Calculated properties

- oxygen-vacancy–nitrogen complex near the interface of an amorphous SiO2 film on amorphous InGaZnO4, 0.3 Å into the amorphous SiO2 from interface 1: r²SCAN (remark: one site in one model; a nearby site is lower; a lower state of another sort isn't counted; includes a wider rearrangement of the stack; not checked against measurements) passivation reaction energy (negative if exothermic) exchanging atoms with N2 molecules (Fermi level at mid-gap of amorphous InGaZnO4) 1.21 eV, passivation reaction energy (negative if exothermic) from NH3, releasing 3/2 H2 (Fermi level at mid-gap of amorphous InGaZnO4) 2.20 eV